Calculated properties

BiSbSeTe2 (P2/m), sheet, 1 layer by r2SCAN+D3(BJ) => electron band mass 0.11 m0
SrMgAlTaO6 (F-43m, No. 216) by r2SCAN => electron band mass 0.40 m0
WMoSSe3 (Cm), sheet, 1 layer by PBE+D3(BJ) (remark: doubtful) => electron band mass 0.51 m0
HfSSe (P3m1, No. 156), ultrathin sheet, 3-layer by PBE+D3(BJ) => electron band mass 0.39 m0
lanthanum lutetium oxide (P2_1/m, No. 11) by r2SCAN => electron band mass 1.29 m0
Ba2CaMoO6 (Fm-3m, No. 225) by TASK (remark: doubtful) => electron band mass 1.03 m0
ordered MoS0.5Se1.5 (P2_1/m, No. 11), ultrathin sheet, 1 ML by optB86b-vdW => electron band mass 0.64 m0
PbSnSTe (R3m, No. 160) by GLLB-SC => electron band mass 0.16 m0
1T-HfS2 (P-3m1), sheet, 3 layers by PBE+D3(BJ) => electron band mass 0.44 m0
ScInO3 (R32, No. 155) by r2SCAN => electron band mass 0.37 m0
ordered AlSb0.5P0.5 (P-4m2, No. 115) by PW91 => electron band mass 0.19 m0
ordered Zn0.4Cd0.6S0.2Se0.4Te0.4 (Cm, No. 8) by GLLB-SC => electron band mass 0.10 m0
ordered Al0.5Ga0.5As (Cm, No. 8) by r2SCAN+D3(BJ) => electron band mass 0.12 m0
K2NaAlAsP (Ima2, No. 46) by PBE => electron band mass 0.18 m0
ordered Na0.5Li0.5H2OCl (Cmcm, No. 63) by r2SCAN => electron band mass 0.47 m0
InAl4GaAs6 (P3m1) by PBEsol => electron band mass 0.09 m0
ordered In0.5Ga0.5Se (R3m, No. 160) by PBEsol (remark: doubtful: the gap is so narrow that the bands may be inverted) => electron band mass 0.06 m0
ordered Ga0.4Al0.6P0.4As0.6 (Cm, No. 8) by PBE => electron band mass 0.26 m0
InSbSe3 (R3m, No. 160), ultrathin sheet, 1 ML by r2SCAN+D4 => electron band mass 0.15 m0
Sn2SSe (P21/m), sheet, 1 layer by rev-vdW-DF2 => electron band mass 0.20 m0
zinc-blende cadmium sulphide (F-43m, No. 216) by PBEsol+D3(BJ) => electron band mass 0.13 m0; vs experiment: CdS (P63mc): electron mass 0.2 m_e (at Γ)
ordered In0.2Al0.8Sb (R3m, No. 160) by LDA (remark: doubtful) => electron band mass 0.07 m0
MgCdZnO3 (P3m1, No. 156) by PBEsol => electron band mass 0.20 m0
ordered Mg0.4Cd0.4Hg0.2Te (C2, No. 5) by vdW-DF-cx => electron band mass 0.10 m0
boron nitride (Fmm2, No. 42), ultrathin sheet, 1 ML by rev-vdW-DF2 => electron band mass 0.96 m0
GaBAl6N8 (Pm, No. 6) by PBEsol+D3(BJ) => electron band mass 0.34 m0
ordered In0.75Al0.125Ga0.125P (Pm, No. 6) by PBE+D4 => electron band mass 0.09 m0
ordered In0.375Al0.375Ga0.25As (Pm, No. 6) by PBEsol => electron band mass 0.06 m0
In2AlGaO6 (Pm) by LDA => electron band mass 0.20 m0
Mg3ZnHg2O6 (C2, No. 5) by PBEsol => electron band mass 0.13 m0
Mg2SnZrO6 (I4/m, No. 87) by PBE => electron band mass 0.32 m0
ordered Hf0.5Zr0.5O2 (P-4m2, No. 115) by r2SCAN => electron band mass 0.90 m0